{"formula": "Ti at the coincidence interface of Cu(111) with β-Si3N4(0001)", "case": "one solute atom per 0.50 nm², matched at 9:1 surface cells, rotated by 0°, Si3N4 strained by -0.3% and -0.3%", "xc": "r²SCAN", "remark": "not checked against measurements; an idealized interface, with no sites tried inside the Si3N4", "energy change on moving the solute from a substitutional site in bulk Cu to the most stable segregation site [eV]": -0.85}